Computed values

Calculations on PtRhNiAl3 (I4/mmm) with HSE12s yield a calculated band gap of 0.00 eV.
With HISS, we obtain for a (010) film of Pt5In (about 12 Å thick, with Cu for the outermost Pt) a calculated band gap of 0.00 eV.
Calculations on SrNiCu2 intermetallic (R3m, no. 160) with HSE06 yield a calculated band gap of 0.00 eV.
Calculations on In2AgAsSe2 (100) (I-4m2, no. 119) (slab thickness = 8.5 Å) with PBEsol yield a calculated band gap of 0.00 eV.
Calculations on MoRh3Al2 intermetallic (P4/mmm, no. 123) with HSE06 yield a calculated band gap of 0.00 eV.
With HSE06, we obtain for Na2AgTl3S6 (sodium silver thallium sulfide) (C2/m, no. 12) a calculated band gap of 1.02 eV.
With HSE06, we obtain for the (11-20) surface of Ti2SnN (titanium tin nitride) (R3m, no. 160) (slab thickness = 6.1 Å) a calculated band gap of 0.00 eV.
Calculations on the (100) surface of Be4B (beryllium boride) (P4/nmm, no. 129) (slab thickness = 5.0 Å) with HISS yield a calculated band gap of 0.00 eV.
With r2SCAN, we obtain for the (10-10) surface of FePt5 intermetallic (P-62m, no. 189) (slab thickness = 16.5 Å) a calculated band gap of 0.00 eV.
Calculations on W2Ta2C3Si (C2/m, no. 12) with HSE06 yield a calculated band gap of 0.00 eV.
Experimentally, RhPb2 (I4/mcm) has a band gap of 0 eV (C16, a metal, no gap). Calculations on RhPb2 (I4/mcm) with LAK yield a calculated band gap of 0.00 eV.
With HSE06, we obtain for the (010) surface of CoCu3 intermetallic (C2/m, no. 12) (slab thickness = 4.9 Å) a calculated band gap of 0.00 eV.
Calculations on the (110) surface of Pt4AuCu (P4/mmm) (5.9 Å film) with r2SCAN+SOC yield a calculated band gap of 0.00 eV.
With HSE06, we obtain for the (110) surface of LaNi3Zn2 intermetallic (Cmcm, no. 63) (slab thickness = 18.4 Å) a calculated band gap of 0.00 eV.
With HISS, we obtain for a 2D slab of ZrS2Br2 (P-1, no. 2) (number of layers: 4) (remark: doubtful: the cell may not be fully relaxed) a calculated band gap of 2.71 eV.
With HISS, we obtain for Sc2S2Te (010) (Immm, no. 71) (slab thickness = 10.1 Å) a calculated band gap of 2.51 eV.